- amorphous 1:1:2 indium-gallium-zinc oxide, O atom (bonded to 1 In and 3 Zn; 3.29 Å from the defect) at an O vacancy holding one H (charge +1; as H on metal; the missing O was bonded to 2 In and 2 Zn; nearest metals Zn at 1.7 Å, In at 2.2 Å, In at 2.5 Å, Zn at 2.7 Å and Ga at 3.2 Å): r2SCAN (remark: not checked against measurements; a learned potential made the glass; without the cell's charged background, about 0.2 eV higher per unit of positive charge; with the core hole its sign may differ) O 1s binding energy shift without final-state effects, relative to the O average in the defect-free film 0.05 eV, initial-state contribution to the O 1s binding energy shift, referenced to the same atom with no defect present -0.11 eV
- amorphous 1:3:6 indium-gallium-zinc oxide, O atom (bonded to 1 In and 3 Zn; 2.99 Å from the defect) at an O vacancy with one H 4.2 Å away (charge -1; as H on metal; the missing O was bonded to 1 Ga and 3 Zn; the metals nearest to the vacant site are Zn at 1.4 Å, Zn at 1.4 Å, Zn at 1.6 Å, Zn at 3.4 Å and Zn at 3.4 Å): r2SCAN (remark: not checked against measurements; a learned potential made the glass; metals trap two of the electrons, and in HSE06 such forms are almost never as stable as charge +1; without the cell's charged background, about 0.2 eV higher per unit of positive charge; with the core hole its sign may differ) O 1s binding energy shift without final-state effects, relative to the O average in the defect-free film -0.26 eV, initial-state contribution to the O 1s binding energy shift, referenced to the same atom with no defect present -0.46 eV
- amorphous oxide of In and Zn in the atomic ratio 2:1, O atom (bonded to 4 In; 3.61 Å from the defect) at an O vacancy holding one H (charge +1; as H on metal; the missing O was bonded to 3 In and 1 Zn; nearest metals In at 2.3 Å, In at 2.4 Å, In at 2.4 Å, Zn at 2.7 Å and In at 2.9 Å): r2SCAN (remark: not checked against measurements; a learned potential made the glass; the structure isn't a minimum in HSE06; includes a lasting rearrangement of the glass; without the cell's charged background, about 0.2 eV higher per unit of positive charge; with the core hole its sign may differ) O 1s binding energy shift without final-state effects, relative to the O average in the defect-free film -0.03 eV, initial-state contribution to the O 1s binding energy shift, referenced to the same atom with no defect present 0.14 eV
- amorphous 10:1:1 indium-gallium-zinc oxide, O atom (bonded to 3 In; 2.91 Å from the defect) at interstitial H (charge +1; as a hydroxyl; nearest metals In at 2.8 Å, Zn at 2.8 Å, In at 2.9 Å, Ga at 3.4 Å and In at 3.7 Å): r2SCAN (remark: not checked against measurements; a learned potential made the glass; includes a lasting rearrangement of the glass; without the cell's charged background, about 0.2 eV higher per unit of positive charge; with the core hole its sign may differ) O 1s binding energy shift without final-state effects, relative to the O average in the defect-free film -0.42 eV, initial-state contribution to the O 1s binding energy shift, referenced to the same atom with no defect present -0.21 eV
- amorphous 3:2:1 indium-gallium-zinc oxide, O atom (bonded to 3 In and 1 Zn; 3.35 Å from the defect) at an O vacancy (charge 0; the missing O was bonded to 1 In and 2 Ga; nearest metals Ga at 1.5 Å, In at 1.9 Å, Ga at 2.2 Å, Ga at 3.4 Å and Ga at 3.5 Å): r2SCAN (remark: not checked against measurements; a learned potential made the glass; with the core hole its sign may differ) O 1s binding energy shift without final-state effects, relative to the O average in the defect-free film 0.31 eV, initial-state contribution to the O 1s binding energy shift, referenced to the same atom with no defect present -0.10 eV
- amorphous oxide of In and Ga in the atomic ratio 1:1, O atom (bonded to 2 In and 1 Ga; 2.96 Å from the defect) (the lower in shift of 2 such) at interstitial H (charge -1; as H on metal; nearest metals In at 1.8 Å, In at 2.0 Å, Ga at 3.1 Å, Ga at 3.5 Å and Ga at 3.7 Å): r2SCAN (remark: not checked against measurements; a learned potential made the glass; usually not the lowest form at this charge; without the cell's charged background, about 0.2 eV higher per unit of positive charge; with the core hole its sign may differ) O 1s binding energy shift without final-state effects, relative to the O average in the defect-free film -0.11 eV, initial-state contribution to the O 1s binding energy shift, referenced to the same atom with no defect present 0.06 eV
- amorphous 1:1:4 indium-gallium-zinc oxide, O atom (bonded to 1 In, 1 Ga and 2 Zn; 3.89 Å from the defect) at interstitial H (charge -1; as a hydroxyl; nearest metals Ga at 2.4 Å, Ga at 2.6 Å, Ga at 2.6 Å, Zn at 2.7 Å and Zn at 2.8 Å): r2SCAN (remark: not checked against measurements; a learned potential made the glass; it may ionize in a larger cell; metals trap two of the electrons, and in HSE06 such forms are almost never as stable as charge +1; includes a lasting rearrangement of the glass; without the cell's charged background, about 0.2 eV higher per unit of positive charge; with the core hole its sign may differ) O 1s binding energy shift without final-state effects, relative to the O average in the defect-free film 0.29 eV, initial-state contribution to the O 1s binding energy shift, referenced to the same atom with no defect present -0.14 eV
- amorphous oxide of In and Ga in the atomic ratio 2:1, O atom (bonded to 2 In and 2 Ga; 3.77 Å from the defect) at an O vacancy (charge 0; the missing O was bonded to 1 In and 2 Ga; nearest metals In at 1.5 Å, Ga at 1.9 Å, In at 3.2 Å, Ga at 3.2 Å and Ga at 3.4 Å): r2SCAN (remark: not checked against measurements; a learned potential made the glass; includes a lasting rearrangement of the glass; with the core hole its sign may differ) O 1s binding energy shift without final-state effects, relative to the O average in the defect-free film 0.05 eV, initial-state contribution to the O 1s binding energy shift, referenced to the same atom with no defect present -0.03 eV
- amorphous oxide of In and Zn in the atomic ratio 1:2, O atom (bonded to 1 In and 3 Zn; 3.98 Å from the defect) at interstitial H (charge +1; as a hydroxyl; nearest metals Zn at 2.3 Å, Zn at 2.4 Å, Zn at 2.5 Å, In at 2.6 Å and Zn at 2.7 Å): r2SCAN (remark: not checked against measurements; a learned potential made the glass; includes a lasting rearrangement of the glass; without the cell's charged background, about 0.2 eV higher per unit of positive charge; with the core hole its sign may differ) O 1s binding energy shift without final-state effects, relative to the O average in the defect-free film 0.53 eV, initial-state contribution to the O 1s binding energy shift, referenced to the same atom with no defect present 0.04 eV
- amorphous In-Ga-Zn oxide (In:Ga:Zn = 2:1:3), O atom (bonded to 1 In, 1 Ga and 1 Zn; 2.89 Å from the defect) at an O vacancy holding one H (charge -1; as H on metal; the missing O was bonded to 2 In, 1 Ga and 1 Zn; nearest metals In at 1.8 Å, In at 2.2 Å, Ga at 2.4 Å, Zn at 2.8 Å and Zn at 3.4 Å): r2SCAN (remark: not checked against measurements; a learned potential made the glass; it may ionize in a larger cell; metals trap two of the electrons, and in HSE06 such forms are almost never as stable as charge +1; includes a lasting rearrangement of the glass; without the cell's charged background, about 0.2 eV higher per unit of positive charge; with the core hole its sign may differ) O 1s binding energy shift without final-state effects, relative to the O average in the defect-free film -0.10 eV, initial-state contribution to the O 1s binding energy shift, referenced to the same atom with no defect present -0.25 eV
- amorphous oxide of In and Ga in the atomic ratio 1:5, O atom (bonded to 1 In and 2 Ga; 3.80 Å from the defect) at interstitial H (charge +1; as a hydroxyl; nearest metals Ga at 2.2 Å, Ga at 2.5 Å, In at 2.6 Å, Ga at 2.8 Å and Ga at 3.0 Å): r2SCAN (remark: not checked against measurements; a learned potential made the glass; without the cell's charged background, about 0.2 eV higher per unit of positive charge; with the core hole its sign may differ) O 1s binding energy shift without final-state effects, relative to the O average in the defect-free film 0.04 eV, initial-state contribution to the O 1s binding energy shift, referenced to the same atom with no defect present 0.33 eV
- amorphous In-Ga-Zn oxide (In:Ga:Zn = 1:2:1), O atom (bonded to 1 In and 3 Ga; to 1 In and 2 Ga without the defect; 2.59 Å from the defect) at an O vacancy with one H 3.9 Å away (charge -1; as H on metal; the missing O was bonded to 1 In and 2 Ga; the metals nearest to the vacant site are In at 1.4 Å, Ga at 1.7 Å, Zn at 2.2 Å, Ga at 2.8 Å and Zn at 3.6 Å): r2SCAN (remark: not checked against measurements; a learned potential made the glass; metals trap two of the electrons, and in HSE06 such forms are almost never as stable as charge +1; without the cell's charged background, about 0.2 eV higher per unit of positive charge; with the core hole its sign may differ) O 1s binding energy shift without final-state effects, relative to the O average in the defect-free film -0.26 eV, initial-state contribution to the O 1s binding energy shift, referenced to the same atom with no defect present 0.22 eV
- amorphous In-Ga oxide (In:Ga = 1:2), O atom (bonded to 2 In and 1 Ga; 2.84 Å from the defect) at an O vacancy holding two H (charge +2; as one H on metal and a hydroxyl; the missing O was bonded to 2 In and 1 Ga; nearest metals Ga at 1.9 Å, In at 2.3 Å, In at 2.4 Å, In at 3.4 Å and Ga at 3.5 Å): r2SCAN (remark: not checked against measurements; a learned potential made the glass; includes a lasting rearrangement of the glass; without the cell's charged background, about 0.2 eV higher per unit of positive charge; with the core hole its sign may differ) O 1s binding energy shift without final-state effects, relative to the O average in the defect-free film -0.45 eV, initial-state contribution to the O 1s binding energy shift, referenced to the same atom with no defect present 0.08 eV
- amorphous In₂O₃, O atom (bonded to 4 In; 3.56 Å from the defect) at an O vacancy (charge +2; the missing O was bonded to 4 In; nearest metals In at 2.5 Å, In at 2.5 Å, In at 2.5 Å, In at 2.7 Å and In at 3.5 Å): r2SCAN (remark: not checked against measurements; a learned potential made the glass; without the cell's charged background, about 0.2 eV higher per unit of positive charge; with the core hole its sign may differ) O 1s binding energy shift without final-state effects, relative to the O average in the defect-free film 0.31 eV, initial-state contribution to the O 1s binding energy shift, referenced to the same atom with no defect present 0.25 eV
- amorphous oxide of Ga and Zn in the atomic ratio 5:1, O atom (neighbours Ga at 1.87 Å (which has 4 O), Ga at 1.95 Å (5 O), Ga at 1.98 Å (4 O); 2.55 Å from the defect) at an O vacancy holding one H (charge -1; as H on metal; the missing O was bonded to 3 Ga; nearest metals Ga at 1.6 Å, Ga at 1.7 Å, Ga at 2.2 Å, Ga at 3.2 Å and Ga at 3.3 Å): r2SCAN (remark: not checked against measurements; a learned potential made the glass; metals trap two of the electrons; without the cell's charged background, about 0.2 eV higher per unit of positive charge; with the core hole its sign may differ) O 1s binding energy shift without final-state effects, relative to the O average in the defect-free film -0.12 eV, initial-state contribution to the O 1s binding energy shift, referenced to the same atom with no defect present -0.24 eV
- amorphous Ga-Zn oxide (Ga:Zn = 2:1), O atom (bonded to 2 Ga and 1 Zn; 3.46 Å from the defect) at an O vacancy with one H 3.4 Å away (charge +1; as H on metal; the missing O was bonded to 2 Ga and 1 Zn; the metals nearest to the vacant site are Ga at 1.7 Å, Ga at 2.0 Å, Zn at 2.1 Å, Ga at 3.3 Å and Zn at 3.4 Å): r2SCAN (remark: not checked against measurements; a learned potential made the glass; without the cell's charged background, about 0.2 eV higher per unit of positive charge; with the core hole its sign may differ) O 1s binding energy shift without final-state effects, relative to the O average in the defect-free film 0.14 eV, initial-state contribution to the O 1s binding energy shift, referenced to the same atom with no defect present -0.13 eV